rhombohedral ordered Ga0.5Al0.5P0.5Sb0.5 (R3m, rhombohedral) by DFT-PBE (remark: without LO-TO splitting) -> highest Γ-point phonon frequency 410 cm^-1
trigonal Li2SnN2 (P-3m1, trigonal) by MS2 (remark: doubtful; without LO-TO splitting) -> highest Γ-point phonon frequency 590 cm^-1
monoclinic W2MoGeSi5 (Cm, monoclinic) by DFT-PBEsol -> heat of formation -0.42 eV atom⁻¹
InGa2B2As5 (I-4m2) by PBE0 -> theoretical smallest direct gap 1.632 eV
orthorhombic ordered Zr0.5Ti0.5Si (Pmm2, orthorhombic) by DFT-PBE -> a-axis lattice constant 3.778 Å, lattice parameter b 3.874 Å, c 4.485 Å, density 4.940 g/cm³, mean NN distance 2.707 Å, shortest Ti nearest-neighbour distance 2.706 Å
KAuS5 (Ibam), +3.6% shear strain between [010] and [001] by GLLB-SC -> theoretical band gap 3.22 eV
orthorhombic Pb2TiSnO6 (Pmm2, orthorhombic), +3.38% shear strain between [100] and [001] by DFT-PBEsol (remark: doubtful) -> electron band mass 0.70 m₀
ordered Ta0.5Nb0.5TeSe, 2D sheet by SevenNet-0 (machine-learned potential) -> heat of formation -0.68 eV atom⁻¹
trigonal In5AlAs6 (P3m1, trigonal) by DFT-PBE -> average volume per atom 28.6 Å^3/atom
triclinic CHfSiO6 (P1, triclinic) by DFT-PBEsol -> a-axis lattice constant 4.322 Å, lattice parameter b 5.034 Å, c 5.261 Å, density 4.923 g/cm³, mean NN distance 1.519 Å, shortest C nearest-neighbour distance 1.326 Å
tetragonal lanthanum copper oxyselenide (P4/nmm, tetragonal), -1% biaxial strain in the (110) plane by DFT-PBEsol -> m_h* (harmonic average over directions) 0.569 m₀, energy relative to the unstrained structure 1.674 meV atom⁻¹, average in-plane stress (tensile positive) -1.457 GPa; vs lab value: LaCuOSe (P4/nmm): hole mass = 1.6 m_e (film, 1.7e+21 carriers per cm³, Mg-doped, degenerate, Drude analysis with Hall data, free-carrier absorption)
hexagonal GdFeCo3B (P6/mmm, hexagonal) by PBE+U -> heat of formation -0.29 eV atom⁻¹
NaLiTa2O6 (Fm-3m), at 2.5 GPa by DFT-PBEsol (remark: without LO-TO splitting) -> highest Γ-point phonon frequency 1003 cm^-1
monoclinic CoNiGeSi (Pm, monoclinic) by MACE-MPA-0 (machine-learned potential) -> bulk modulus K 162 GPa
monoclinic Li4YSbO6 (C2, monoclinic) by DFT-PBE -> average volume per atom 10.8 Å^3/atom
monoclinic AgNiTi2F11 (C2/m, monoclinic) by PBE+U -> maximum site-projected spin moment 1.860 μ_B